Simulation summary

Within SevenNet-l3i5 (machine-learned potential), PbAl₂ZrO₆ (space group P3̄m1) is found to have a min. optical phonon freq. at Γ (imag. as negative) of 52.75 1/cm.
WS₂ (space group P6₃/mmc) (+1.5% strain applied along the [11̄00] axis) was studied in GFN1-xTB (tight binding), where its min. optical phonon freq. at Γ (imag. as negative) equals 22.43 1/cm.
Within DFT (LDA), NaCrO₂ (space group C2/m) is found to have a B0 of 144 GPa.
TiO₂ (space group P3₂21) was studied in DFT (LDA) (remark: doubtful: it includes the strain energy of another functional's geometry), where its formation energy per atom equals -3.21 eV/atom. As measured, TiO2 (phase not stated) has a formation enthalpy of -939.7 kJ/mol (298.15 K).
TiW (space group P2₁/m) (+1.5% (001) biaxial strain) was studied in EAM (force field), where its volume per atom equals 17.2 Å³ per atom.
CsLaTi₂Se₆ (space group P6̄m2) was studied in DFT-r2SCAN, where its density of states N(E) averaged over approximately EF ± 0.2 eV equals 0.322 states/eV per atom.
ZrSn₃Se₈ (space group P3̄m1) was studied in rVV10, where its calculated direct band gap equals 0.676 eV.
Mg₂FeVO₆ (space group P4/mmm) was studied in DFT-PBEsol, where its volume per atom equals 10.0 Å³ per atom.